At the r2SCAN+rVV10 level, a freestanding Hf₀.₅Zr₀.₅O₂ membrane with (101) faces and 6 cation layers, derived from the tetragonal P42/nmc polymorph (indexed on a 3.6 × 3.6 × 5.2 Å cell, Hf and Zr in alternate planes, bare, doped with 1 Si for Hf per 45 Å² cell, dopants in the second cation layer) (remark: not checked against measurements) shows a dopant-induced mean bond-vector change of cation layer 1 (layers counted from the face near the dopants) of 0.46 Å, a dopant-induced mean bond-vector change of cation layer 2 (layers counted from the face near the dopants) of 0.34 Å, a dopant-induced mean bond-vector change of cation layer 3 (layers counted from the face near the dopants) of 0.18 Å, a dopant-induced mean bond-vector change of cation layer 4 (layers counted from the face near the dopants) of 0.06 Å, a dopant-induced mean bond-vector change of cation layer 5 (layers counted from the face near the dopants) of 0.02 Å and a dopant-induced mean bond-vector change of cation layer 6 (layers counted from the face near the dopants) of 0.03 Å.

According to r2SCAN+rVV10, a freestanding ZrO₂ membrane with (101) faces and 6 cation layers, derived from the tetragonal P42/nmc polymorph (indexed on a 3.6 × 3.6 × 5.2 Å cell, bare, doped with 1 Ba for Zr and 1 O vacancy per 45 Å² cell, dopants in the second cation layer) (remark: not checked against measurements) has a dopant-induced mean bond-vector change of cation layer 1 (layers counted from the face near the dopants) of 0.62 Å, a dopant-induced mean bond-vector change of cation layer 2 (layers counted from the face near the dopants) of 0.64 Å, a dopant-induced mean bond-vector change of cation layer 3 (layers counted from the face near the dopants) of 0.32 Å, a dopant-induced mean bond-vector change of cation layer 4 (layers counted from the face near the dopants) of 0.09 Å, a dopant-induced mean bond-vector change of cation layer 5 (layers counted from the face near the dopants) of 0.04 Å and a dopant-induced mean bond-vector change of cation layer 6 (layers counted from the face near the dopants) of 0.07 Å.

At the r2SCAN+rVV10 level, a freestanding (111)-oriented cubic fluorite CeO₂ (Fm-3m) film 6 cation layers thick (1×2 cell, bare, doped with 2 Y for Ce and 1 O vacancy per 102 Å² cell, dopants in the middle layers) (remark: not checked against measurements) shows a mean change on doping in the bond vectors of cation layer 1, counted from the surface, mean of both faces of 0.01 Å, a mean change on doping in the bond vectors of cation layer 2, counted from the surface, mean of both faces of 0.06 Å and a mean change on doping in the bond vectors of cation layer 3, counted from the surface, mean of both faces of 0.13 Å.

At the r2SCAN+rVV10 level, a polar o-phase (Pca21) HfO₂ (010) film with 6 layers of metal ions and vacuum on both sides (polar axis c, 2×1 cell, bare, doped with 1 Al for Hf and 1 interstitial H per 53 Å² cell, dopants in the outermost cation layer at the face with the higher vacuum level before doping) (remark: not checked against measurements) shows a mean change on doping in the bond vectors of cation layer 1, counted from the face with the higher vacuum level before doping of 0.25 Å, a mean change on doping in the bond vectors of cation layer 2, counted from the face with the higher vacuum level before doping of 0.13 Å, a mean change on doping in the bond vectors of cation layer 3, counted from the face with the higher vacuum level before doping of 0.04 Å, a mean change on doping in the bond vectors of cation layer 4, counted from the face with the higher vacuum level before doping of 0.01 Å, a mean change on doping in the bond vectors of cation layer 5, counted from the face with the higher vacuum level before doping of 0.01 Å and a mean change on doping in the bond vectors of cation layer 6, counted from the face with the higher vacuum level before doping of 0.00 Å.

At the r2SCAN+rVV10 level, a vacuum-separated HfO₂ (001) slab containing 6 cation planes and constructed from the antipolar orthorhombic structure (space group Pbca) (indexed on a 10.0 × 5.2 × 5.0 Å cell, bare, doped with 1 Si for Hf per 52 Å² cell, dopants in the outermost cation layer) (remark: not checked against measurements) shows a dopant-induced mean bond-vector change of cation layer 1 (layers counted from the face near the dopants) of 0.37 Å, a dopant-induced mean bond-vector change of cation layer 2 (layers counted from the face near the dopants) of 0.19 Å, a dopant-induced mean bond-vector change of cation layer 3 (layers counted from the face near the dopants) of 0.05 Å, a dopant-induced mean bond-vector change of cation layer 4 (layers counted from the face near the dopants) of 0.02 Å, a dopant-induced mean bond-vector change of cation layer 5 (layers counted from the face near the dopants) of 0.01 Å and a dopant-induced mean bond-vector change of cation layer 6 (layers counted from the face near the dopants) of 0.00 Å.

According to r2SCAN+rVV10, a freestanding Hf₀.₅Zr₀.₅O₂ membrane with (101) faces and 6 cation layers, derived from the tetragonal P42/nmc polymorph (indexed on a 3.6 × 3.6 × 5.2 Å cell, Hf and Zr in alternate planes, with 2 H2O taken up on each face, doped with 1 Ge for Hf per 45 Å² cell, dopants in the outermost cation layer at the face with the higher vacuum level before doping) (remark: not checked against measurements; sensitive to the arrangement of H) has a mean change on doping in the bond vectors of cation layer 1, counted from the face with the higher vacuum level before doping of 0.23 Å, a mean change on doping in the bond vectors of cation layer 2, counted from the face with the higher vacuum level before doping of 0.12 Å, a mean change on doping in the bond vectors of cation layer 3, counted from the face with the higher vacuum level before doping of 0.04 Å, a mean change on doping in the bond vectors of cation layer 4, counted from the face with the higher vacuum level before doping of 0.01 Å, a mean change on doping in the bond vectors of cation layer 5, counted from the face with the higher vacuum level before doping of 0.01 Å and a mean change on doping in the bond vectors of cation layer 6, counted from the face with the higher vacuum level before doping of 0.01 Å.